formula, space group, theory, result
Na₂SrCaCl₆, R3, r²SCAN+rVV10, in-plane electron effective mass m*ab 0.43 m₀; electron effective mass along c 0.46 m₀
Cu3FeS4, P-43m, r²SCAN, Vzz at the Cu nucleus -1.40 ×10²¹ V/m²; η of the EFG at Cu 0.00; magnitude of e²qQ/h at the Cu site 7.46 MHz; max. NQR freq. (Cu) 3.73 MHz; Vzz at the Fe nucleus 0.00 ×10²¹ V/m²; Vzz at the S nucleus 1.82 ×10²¹ V/m²